Simulation summary

Li3TlF6 (P31c) (gap: G0W0) was studied in the Bethe-Salpeter equation (on r2SCAN's bands, from G0W0's gap), where its calculated E_opt (lowest bright exciton, QP gap from G0W0) equals 5.56 eV.

Within the Bethe-Salpeter equation (on r2SCAN's bands, from G0W0's gap), LiSbO2 (C2/c) is found to have a calculated E_opt (lowest bright exciton, QP gap from G0W0) of 4.19 eV.

Within the Bethe-Salpeter equation (on r2SCAN's bands, from G0W0's gap), BaPbV2O7 (P2_1/c) (gap: G0W0) is found to have a calculated E_opt (lowest bright exciton, QP gap from G0W0) of 4.07 eV.

β-SrBr2 (gap: G0W0) was studied in the Bethe-Salpeter equation (on r2SCAN's bands, from G0W0's gap), where its calculated E_opt (lowest bright exciton, QP gap from G0W0) equals 6.87 eV.

Within the Bethe-Salpeter equation (on r2SCAN's bands, from G0W0's gap), Ti(NH3)2(CH4)F4·H2O (P1) (gap: G0W0) is found to have a calculated E_opt (lowest bright exciton, QP gap from G0W0) of 6.65 eV.

Within the Bethe-Salpeter equation (on r2SCAN's bands, from G0W0's gap), NaTeO3 (R3) (gap: G0W0) is found to have a calculated E_opt (lowest bright exciton, QP gap from G0W0) of 2.44 eV.